Calculated properties

clean Ru(0001) surface, reaction [C4H9S]* + HfI4 → I* + [C4H9S]HfI3 at a full inhibitor layer of butanethiol (bound by BuSH → C4H9S* + ½ H2; 5.7 per nm²), less one molecule per cell,, in-plane cell area 1.57 nm² by optB88-vdW//r²SCAN+rVV10 (remark: not checked against measurements; a lower path may exist; from a constrained structure, not a true saddle; the top may be a constrained point on the way into the layer) -> ETS relative to the separated reactants 1.06 eV
methyl-terminated amorphous SiO2 with residual OH (2.8 Si-CH3 and 1.4 OH per nm²), a model of SiOCH, reaction [C4H10O3Si]H* + RuO4 → [C4H10O3Si]ORuO2(OH)* at a full inhibitor layer of butyltrihydroxysilane (bound by Si(nBu)(OH)3 → SiC4H11O3* + H*; 2.8 per nm²), in-plane cell area 1.45 nm² by r²SCAN+rVV10 (remark: not checked against measurements; an unconfirmed saddle; one patch of a glass that a learned potential made; the slab may have a lower form) -> ETS relative to the separated reactants 0.51 eV, activation energy from the adsorbed state 1.04 eV
a-Al2O3 slab with 7.2 surface OH per nm², reaction [CH3O3S]* + Mo(CO)6 → [CH3O3S]Mo(CO)5* + CO at a full inhibitor layer of methanesulfonic acid (bound by MeSO3H + OH* → CH3SO3* + H2O; 3.6 per nm²), less one molecule per cell,, in-plane cell area 1.11 nm² by r²SCAN+rVV10 (remark: not checked against measurements; one patch of a glass that a learned potential made; the slab has a lower form) -> ETS relative to the separated reactants 0.75 eV, activation energy from the adsorbed state 1.50 eV, ΔE, separated reactants → adsorbed products 0.27 eV, reaction energy from the separated reactants to the separated products 0.28 eV
clean W(110) surface, reaction Hf(OtBu)4 → C16H35HfO4* + H* (by C-H scission; Hf(OtBu)4 = tetrakis(tert-butoxo)hafnium) at a full inhibitor layer of butanal (bound by butanal → C4H7O* + ½ H2; 4.0 per nm²), in-plane cell area 1.48 nm² by r²SCAN+rVV10 (remark: not checked against measurements) -> ETS relative to the separated reactants 1.80 eV, activation energy from the adsorbed state 2.58 eV, increase in TS energy caused by the inhibitor, relative to the uninhibited surface, each at its best site 4.71 eV, ΔE, separated reactants → adsorbed products 0.96 eV
amorphous Si3N4 film surface with NH2 and NH site densities of 4.3 and 4.3 nm⁻², respectively, reaction N-H* + Hf(NO3)4 → N-Hf(NO3)3* + HNO3 at a full inhibitor layer of acetylacetone (enol) (bound by Hacac + NH2* → C5H7O2* + NH3; 3.4 per nm²), less one molecule per cell,, in-plane cell area 1.16 nm² by HSE06-D3(BJ)//r²SCAN+rVV10 (remark: not checked against measurements; from a constrained structure, not a true saddle; its edge-sharing tetrahedra may be unusually reactive; one patch of a glass that a learned potential made; the slab has a lower form; the true top may be higher) -> ETS relative to the separated reactants 1.56 eV, activation energy from the adsorbed state 3.01 eV, increase in TS energy caused by the inhibitor, relative to the uninhibited surface, each at its best site 2.35 eV